DFT results

- free-standing HfO₂ slab (parent phase: monoclinic P21/c, orientation: (001), cation layers: 6), with 2 NH3 taken up on each face per 26 Å² cell: r2SCAN on r2SCAN+rVV10 geometries (remark: not checked against measurements) surface energy σ (mean of both faces, relative to the crystal and free NH3 at 0 K) 0.44 J m-2, formation energy relative to monoclinic P21/c bulk and gas-phase NH₃ at 0 K 121.1 meV per cation, binding energy per adsorbed NH₃ relative to the pristine film (negative for favorable binding) -1.091 eV
- unsupported 5-cation-layer Hf₀.₅Zr₀.₅O₂ (001) slab cleaved from the antipolar Pbca phase, indexed on a 10.0 × 5.2 × 5.1 Å cell, Hf and Zr in alternate planes, bare: one-shot HSE06 on r2SCAN+rVV10 orbitals and geometries (remark: not checked against measurements) surface energy σ (mean of both faces) 1.75 J m-2, ΔE_tot w.r.t. the bulk P21/c phase 628.9 meV per cation, relative energy of the parent bulk polymorph, referenced to bulk monoclinic P21/c 55.1 meV per cation
- isolated slab with 12 metal-atom layers built from bulk ferroelectric Pca21 ZrO₂ in the (001) orientation, polar axis c, with 1 × (OH⁻ added on the positive face and H⁺ added on the negative face) per 27 Å² cell: r2SCAN+rVV10 (remark: not checked against measurements) surface energy σ (mean of both faces, relative to the crystal and free H2O at 0 K) 1.42 J m-2, formation energy relative to monoclinic P21/c bulk and gas-phase H₂O at 0 K 231.9 meV per cation, relative energy of the parent bulk polymorph, referenced to bulk monoclinic P21/c 34.8 meV per cation
- TiSi [Pnma], (001) surface, outer planes as cut: Si/Ti/Ti/Si at depths of 0.0/0.1/1.4/1.5 Å, axes: 6.5 × 3.6 × 5.0 Å: r2SCAN+rVV10//rev-vdW-DF2 (remark: not checked against measurements) surface energy σ 2.70 J m-2
- scandium monosilicide [Cmcm, no. 63], (131) face, outer planes as cut: Sc/Si/Si/Sc at depths of 0.0/0.3/0.4/0.7 Å, axes: 4.0 × 9.9 × 3.7 Å: optB88-vdW//rev-vdW-DF2 (remark: not checked against measurements) surface energy σ 1.59 J m-2
- 8-cation-layer rutile (P42/mnm) TiO₂(110) slab in vacuum, bare: r2SCAN+rVV10 (remark: not checked against measurements) surface energy σ (mean of both faces) 0.89 J m-2, magnitude of the vacuum potential step across the slab 0.00 eV
- dinickel silicide [Pnma, no. 62], (101) face, outer planes as cut: Ni/Ni/Ni/Si at depths of 0.0/0.3/0.4/0.7 Å, axes: 5.0 × 3.7 × 7.0 Å: RPBE//rev-vdW-DF2 (remark: not checked against measurements) surface energy σ (at mid-range chemical potentials) 2.21 J m-2
- iridium monosilicide [Pnma, no. 62], (011) face, outer planes as cut: Si2/Ir2/Ir2/Si2 at depths of 0.0/0.8/1.1/1.8 Å, axes: 5.6 × 3.3 × 6.3 Å: rev-vdW-DF2 (remark: not checked against measurements) surface energy σ 1.80 J m-2
- titanium trialuminide [I4/mmm, no. 139], (103) face, outer planes as cut: Ti/Al/Al/Al at depths of 0.0/0.6/1.1/1.7 Å, axes: 3.8 × 3.8 × 8.6 Å: r2SCAN+rVV10//rev-vdW-DF2 (remark: not checked against measurements) surface energy σ (at mid-range chemical potentials) 2.76 J m-2
- a free-standing (0001) film of 8 cation layers cut from α (corundum, R-3c) Al2O3, indexed on a 4.8 × 4.8 × 13.0 Å cell, with 1 H2O taken up on each face per 20 Å² cell: PBEsol on r2SCAN+rVV10 geometries (remark: the same calculation in r2SCAN+rVV10 missed its lab check) surface energy σ (mean of both faces, relative to the crystal and free H2O at 0 K) 0.60 J m-2, binding energy per adsorbed H₂O relative to the pristine film (negative for favorable binding) -1.532 eV
- zirconium disilicide [Cmcm, no. 63], (001) face, axes: 3.7 × 14.8 × 3.7 Å: RPBE//rev-vdW-DF2 (remark: not checked against measurements) surface energy σ 1.30 J m-2
- platinum silicide [Pnma, no. 62], (201) face, outer planes as cut: Si/Si/Pt/PtSi at depths of 0.0/0.3/0.6/0.9 Å, axes: 5.7 × 3.6 × 6.0 Å: rev-vdW-DF2 (remark: not checked against measurements) surface energy σ (at mid-range chemical potentials) 1.72 J m-2, surface energy σ (Si-poor limit) 1.80 J m-2, surface energy σ (Si-rich limit) 1.63 J m-2
- NiSi2, (335) surface, fluorite structure, unreconstructed, terrace ending in a whole Si-Ni-Si layer, vicinal to (111), third lowest-energy edge termination in PBEsol at midway chemical potentials, whose least coordinated atom is Ni with 4 neighbours, with 1 fewer Si atom per period than the crystal and its terraces would have: r2SCAN+rVV10 on rescaled PBEsol geometries (remark: not checked against measurements) surface energy σ (chemical potentials midway between the pure elements' limits) 1.66 J m-2
- a free-standing (110) film of 8 cation layers cut from cubic (fluorite, Fm-3m) CeO2, at -2% biaxial strain, bare: r2SCAN on r2SCAN+rVV10 geometries (remark: not checked against measurements) surface energy σ (mean of both faces, relative to the equally strained crystal) 1.20 J m-2, energy relative to the bulk cubic (fluorite, Fm-3m) phase without strain 413.2 meV per cation, energy of the equally strained crystal that it was cut from relative to the bulk cubic (fluorite, Fm-3m) phase without strain 37.7 meV per cation, magnitude of the vacuum potential step across the slab 0.00 eV
- WSi2 [I4/mmm], (102) surface, outer planes as cut: W/Si/Si/W at depths of 0.0/0.4/0.8/1.2 Å, axes: 3.2 × 3.2 × 7.9 Å: optB88-vdW//rev-vdW-DF2 (remark: not checked against measurements) surface energy σ (at mid-range chemical potentials) 3.05 J m-2